{"compound": "ordered Ge0.2Si0.8", "space_group": "Imma, #74", "system": "Bi(Ge) center, 1 in 6", "method": "PET-OMat-S (machine-learned potential)", "substitution energy E_sub [eV]": 1.64}
{"compound": "CaKCO3F", "space_group": "P-6m2, #187", "system": "(11-20) face, 10.3 Å film", "method": "DFT-PBE", "E_vac − E_VBM [eV]": 5.69}
{"compound": "Ge2SbAlS5", "space_group": "P3m1, #156", "system": "nanosheet, 1 layer", "method": "rev-vdW-DF2", "energy of cleavage [J/m2]": 0.36}
{"compound": "CoNiB2", "space_group": "Amm2", "method": "DFT-PBE", "DOS near E_F (about ±0.2 eV) [states/eV per atom]": 0.518, "average electron speed at the Fermi level [10⁵ m/s]": 3.336}
{"compound": "LiVO2", "space_group": "R-3m", "system": "(11-20) surface, 5.5 Å film", "method": "DFT-r2SCAN", "DOS near E_F (about ±0.2 eV) [states/eV per atom]": 0.085}
{"compound": "Co2C", "space_group": "Pnnm", "system": "(001) surface, 4.2 Å film", "method": "DFT-PBE", "remark": "doubtful: it includes the strain energy of another functional's geometry", "E_surf [J/m2]": 2.82}
{"compound": "ordered Zn0.25Cd0.75S", "space_group": "Cm, #8", "system": "neutral S(Cd) center (site 2 of 3), 32-atom cell, from the pure elements", "method": "DFT (LDA)", "remark": "doubtful: it includes the strain energy of another functional's geometry", "E_f [eV]": 2.91}
{"compound": "Ni3FeB4", "space_group": "Amm2, #38", "method": "SevenNet-l3i5 (machine-learned potential)", "remark": "doubtful: it relaxed to a cell whose proportions differ from the given one's by over 8%", "cell volume per atom [A^3/atom]": 8.1}
{"compound": "BiSbSTe2", "space_group": "R3m, #160", "system": "nanosheet, 1 layer", "method": "PBEsol+D3", "remark": "doubtful", "E_vac − E_VBM [eV]": 5.15}
{"compound": "PdP2", "space_group": "C2/c, #15", "system": "(100) face, 11.8 Å film", "method": "DFT-r2SCAN", "WF [eV]": 5.20}
{"compound": "Si5C", "space_group": "I-4m2, #119", "system": "As(C) center, 1 in 5", "method": "DFT-PBE", "DOS near E_F (about ±0.4 eV) [states/eV per atom]": 0.127}
{"compound": "MoPt2-type Ni2V", "system": "(010) face, 8.8 Å film", "method": "DFT-r2SCAN", "remark": "doubtful: it includes the strain energy of another functional's geometry", "E_surf [J/m2]": 3.18}